At the LDA level, ZrV7C4S4 (P-3m1, #164) (intermediate defect pair) (remark: doubtful: it includes the strain energy of another functional's geometry) shows a pair interaction energy E_int (negative values indicate attraction) of 0.426 eV.

According to PBEsol, Cs2AgIrCl6 (Fm-3m, #225) has an electron band mass of 0.37 m0.

According to LDA, the (1 0 1) surface of Cr3B2 (P4/mbm, #127) (film thickness 5.1 Å) (remark: doubtful) has a vacuum work function of 4.03 eV.

At the r2SCAN level, Ga on the Mg site in güggenite (MgCu2O3) (1 out of 8) shows an electronic density of states near the Fermi level (within about 0.4 eV) of 0.393 states/eV per atom.

At the r2SCAN level, a neutral interstitial H atom in Sn2Ge5C (Pm, #6) (32 atoms/cell) (remark: doubtful: a reported test of magnetic order or of stability may not show what is said of it) shows a maximum host-atom displacement of 1.258 Å.

According to PET-OMat-S (machine-learned potential), neutral antisite W on the S sublattice in tungsten sulfoselenide (P-6m2, #187) (24-atom cell, chemical potentials of the pure elements) (remark: doubtful: it includes the strain energy of another functional's geometry) has an E_form of 5.82 eV.

At the r2SCAN level, TaRuCo2 (I4/mmm) shows an electronic density of states near the Fermi level (within about 0.2 eV) of 0.706 states/eV per atom, an average electron speed at the Fermi level of 3.375 10⁵ m/s, a Hill-averaged shear modulus GH of 142.2 GPa, an aggregate Young's modulus Y (VRH) of 364.0 GPa, a C11 of 396.7 GPa and a C12 of 257.8 GPa.

At the r2SCAN+D3(BJ)-ATM level, Bi2Al4O9 (Pbam) shows an E_form of -2.69 eV per atom.

According to r2SCAN+rVV10, Co on the Ge site (site 1 of 2) in Ge3Te4 (R-3m, #166) (1 out of 12) has an a-axis length of 4.003 Å, a c lattice constant of 40.92 Å and an average nearest-neighbor distance at the 6-coordinate dopant site of 2.607 Å.

At the GAM level, CoPdSi4 (R-3m, #166) shows an electronic density of states near the Fermi level (within about 0.2 eV) of 0.177 states/eV per atom.

At the SG4 level, P on the Sn site in IrSnSe (P2_1/c, #14) (1 out of 12) (remark: doubtful: it includes the strain energy of another functional's geometry) shows a ΔE_sub of 0.86 eV.

At the TM level, Ba8Cu3Au3Zn2 (Fmm2, #42) shows an electronic density of states near the Fermi level (within about 0.4 eV) of 0.792 states/eV per atom.

According to r2SCAN+D4, the (11-20) surface of HgZnO2 (R-3m, #166) (film thickness 8.0 Å) has a surface energy per unit area of 0.68 J/m².

According to WC, Ag on the Ru site (next to 8 Al, 2 Co, 1 Ni and 3 Ru) in Ru3CoNi2Al6 (Amm2, #38) (1 out of 6) (remark: doubtful: it includes the strain energy of another functional's geometry) has a ΔE_sub of 1.25 eV.

At the HSE06+D3(BJ) level, an atomically thin sheet of DySBr (Pmmn, #59) (2L) shows a magnetic moment per atom of 1.67 μB per atom.

According to HSE06+D3, Ca6S2OCl6 (P-31m, #162) has a mh* (harmonic average over directions) of 1.479 m0 and a ΔE_mix vs. P-3m1 Ca2SCl2 and P-3m1 Ca2OCl2 of 33.78 meV per atom.